Computed values

Q: What does DFT-r2SCAN give for an O atom (bonded to 1 In and 2 Ga; 2.98 Å from the defect) at an O vacancy holding one H (charge -1; as H on metal; the missing O was bonded to 1 Ga and 2 Zn; nearest metals Ga at 1.8 Å, Zn at 2.3 Å, Zn at 2.7 Å, In at 3.1 Å and Ga at 3.8 Å) in InGaZnO4 (amorphous, low density, 4.75 g/cm³) (remark: not checked against measurements; a learned potential made the glass; metals trap two of the electrons, and in HSE06 such forms are almost never as stable as charge +1; without the cell's charged background, about 0.2 eV higher per unit of positive charge; with the core hole its sign may differ)?
A: The O 1s binding energy shift in the initial-state approximation, relative to the O mean in the pristine film is 0.33 eV and the O 1s BE shift (initial state only, same atom, defective minus pristine) is 0.20 eV.